Simulation summary

| crystal | space group | system | method | remark | result |
|---|---|---|---|---|---|
| hexagonal TaN | P6̄2m | point defect Sc_Ta, the lowest of the inequivalent sites, rich limits set by the pure elements or spontaneous vacancies, ignoring other compounds | RPBE on r2SCAN geometries | not checked against measurements; may not be converged with the cell's size | dissolution energy of Sc from bulk Sc (Ta-rich) -1.85 eV; dissolution energy of Sc from bulk Sc (N-rich) -3.81 eV |
| cubic HfC | Fm3̄m | point defect Sb_Hf, rich limits set by the pure elements or spontaneous vacancies, ignoring other compounds | r2SCAN | not checked against measurements | dissolution energy of Sb from bulk Sb (Hf-rich) 6.07 eV; dissolution energy of Sb from bulk Sb (C-rich) 4.63 eV |
| NbAl3 | I4/mmm | Cu on Nb's site | RPBE on r2SCAN geometries | not checked against measurements | dissolution energy of Cu with elemental bulk Cu and Nb as reference states 2.15 eV |
| cubic NbC | Fm3̄m | point defect K_Nb | r2SCAN | not checked against measurements; may not be converged with the cell's size | dissolution energy of K with elemental bulk K and Nb as reference states 7.02 eV |
| SiOₓ (amorphous, x = 1.5, cell formula Si₄₄O₆₆) | - | one NH3 molecule, at one cell's lowest site, centred 2.47 Å from the nearest atom of the undisturbed glass, closest contact N to Si 2.18 Å | rev-vdW-DF2 on r2SCAN+rVV10 geometries | not checked against measurements; the glass is a bond-switching model | binding energy of the dissolved species in the host (free gas as zero, negative if bound) -0.61 eV |
| orthorhombic IrSi | Pnma | point defect Sᵢ, most stable site, S next to 1 Si and 3 Ir, host Si displaced off the lattice sites, S taken from H2S with release of H2 | PBEsol on rescaled r2SCAN geometries | not checked against measurements | E_sol (no ZPE) 3.04 eV; solution energy E_sol with r²SCAN ZPE 2.99 eV |
| orthorhombic TiSi₂ | Cmcm | point defect Mg_Si, the lowest of the inequivalent sites, rich limits set by the pure elements or spontaneous vacancies, ignoring other compounds | PBEsol on r2SCAN geometries | not checked against measurements | dissolution energy of Mg from bulk Mg (Ti-rich) -0.02 eV; dissolution energy of Mg from bulk Mg (Si-rich) 0.99 eV |
| cubic PtAl₂ | Fm3̄m | point defect Ta_Al | r2SCAN | not checked against measurements | dissolution energy of Ta with elemental bulk Ta and Al as reference states 1.45 eV |
| Pd interstitial in a-W₂C | - | relaxed from the largest voids, mean over sites | r2SCAN | not checked against measurements; a learned potential made the glass; the glass settled further at some sites; an estimate, as the glass settled further at some sites | formation energy in the Pd-rich limit (bulk Pd reference) 0.88 eV |
| NiSi | Pnma | Br trapped at a vacancy of Si, Br next to 6 Ni and 2 Si, including the vacancy's formation, Br taken from Br2 gas, removed Si referred to the pure element | r2SCAN+rVV10 on rescaled r2SCAN geometries | not checked against measurements | E_sol (no ZPE) 3.06 eV; solution energy E_sol with r²SCAN ZPE 3.08 eV |
| amorphous silicon oxycarbide with 9% C and without H, containing one interstitial Ir atom | - | charge +1, Fermi level at mid-gap, mean over cells' lowest sites | r2SCAN | not checked against measurements; the glass is a bond-switching model | formation energy in the Ir-rich limit (bulk Ir reference) 3.77 eV; dissolution energy with respect to a free Ir atom -3.33 eV |
| hexagonal VN | P6̄m2 | point defect Bi_N | PBEsol on r2SCAN geometries | not checked against measurements | solution energy of Bi relative to bulk Bi and N₂ 14.15 eV |
| hexagonal Ti₅Si₃ | P6₃/mcm | point defect Be_Si, rich limits set by the pure elements or spontaneous vacancies, ignoring other compounds | r2SCAN | not checked against measurements | dissolution energy of Be from bulk Be (Ti-rich) -0.20 eV; dissolution energy of Be from bulk Be (Si-rich) 1.98 eV |
| amorphous SiOₓ (x = 1.5) containing one interstitial Ti atom | - | charge +1, Fermi level at mid-gap, mean over cells' lowest sites | r2SCAN+rVV10 on r2SCAN geometries | not checked against measurements; the glass is a bond-switching model; charge or spin leaves the guest in some cells; the glass settled further in some cells | formation energy in the Ti-rich limit (bulk Ti reference) 1.58 eV; dissolution energy with respect to a free Ti atom -3.29 eV |
| cubic ZrC | Fm3̄m | point defect Znᵢ | PBEsol on r2SCAN geometries | not checked against measurements | Zn defect formation energy (reference: elemental bulk Zn) 5.69 eV |
| trigonal V₂N | P3̄1m | point defect Ge_N, the lowest of the inequivalent sites, rich limits set by the pure elements or spontaneous vacancies, ignoring other compounds | RPBE on r2SCAN geometries | not checked against measurements | dissolution energy of Ge from bulk Ge (V-rich) 3.14 eV; dissolution energy of Ge from bulk Ge (N-rich) 5.69 eV |
| RuAl | Pm-3m | Bi on Al's site | RPBE on r2SCAN geometries | not checked against measurements | dissolution energy of Bi with elemental bulk Bi and Al as reference states 2.94 eV |
| cubic Ta | Im3̄m | bound vacancy–sulfur pair, S next to 5 Ta, including the vacancy's formation, S taken from H2S with release of H2 | PBEsol on rescaled r2SCAN geometries | not checked against measurements | E_sol (no ZPE) 0.28 eV; solution energy E_sol with r²SCAN ZPE 0.18 eV |
| Ta2C | P-3m1 | Rh on C's site, rich limits set by the pure elements or spontaneous vacancies, ignoring other compounds | r2SCAN | not checked against measurements | dissolution energy of Rh from bulk Rh (Ta-rich) 4.28 eV; dissolution energy of Rh from bulk Rh (C-rich) 6.47 eV |
| hexagonal Ti₂AlC | P6₃/mmc | point defect Ir_Al | PBEsol on r2SCAN geometries | not checked against measurements | dissolution energy of Ir with elemental bulk Ir and Al as reference states 0.62 eV |
| Y₂Si₂O₇ glass | - | one triplet O2 molecule, at one cell's lowest site, centred 2.36 Å from the nearest atom of the undisturbed glass, closest contact O to Y 2.55 Å | rev-vdW-DF2 on r2SCAN+rVV10 geometries | not checked against measurements; a learned potential made the glass; the search can miss sites where the gas takes an electron or reacts | binding energy of the dissolved species in the host (free gas as zero, negative if bound) 0.25 eV |
| hexagonal Ta₅N₆ | P6₃/mcm | point defect In_Ta, the lowest of the inequivalent sites | optB86b-vdW on r2SCAN geometries | not checked against measurements | dissolution energy of In with elemental bulk In and Ta as reference states 3.60 eV |
| tetragonal TiAlN₂ | I4₁/amd | I at a vacancy trap on the Ti sublattice, I next to 6 N and 3 Ti, one Al atom moved from its own site to a site of Ti, including the vacancy's formation, I taken from I2 gas, removed Ti referred to the pure element | PBEsol on rescaled r2SCAN geometries | not checked against measurements | E_sol (no ZPE) 11.73 eV; solution energy E_sol with r²SCAN ZPE 11.76 eV |
| Ti3SiC2 | P63/mmc | interstitial Mn | r2SCAN | not checked against measurements | Mn defect formation energy (reference: elemental bulk Mn) 1.38 eV |